Computed values

WRuO₅ (C2/c, monoclinic)
functional: PBEsol
mass per unit volume: 5.826 g cm⁻³
mean NN distance: 1.847 angstrom
cell length a: 7.030 angstrom
b lattice parameter: 8.618 angstrom
cell parameter along the c axis: 7.366 angstrom
angle between the a and c axes of the conventional cell: 111.2 deg

Al₅NiPtRu₃ (P4mm, tetragonal)
functional: SevenNet-l3i5 (machine-learned potential)
bulk modulus: 182 GPa

MnV₄ (I4/m, tetragonal)
functional: RPA@r2SCAN
formation enthalpy: -0.13 eV per atom

Sn₂Ge₅Se₇ (R3̄m, rhombohedral), (0001) in-plane biaxial strain of -1.5%
functional: MACE-MPA-0 (machine-learned potential)
strain-induced change in total energy: 2.267 meV atom⁻¹
average in-plane stress (σ_xx + σ_yy)/2 (tensile > 0): -1.015 GPa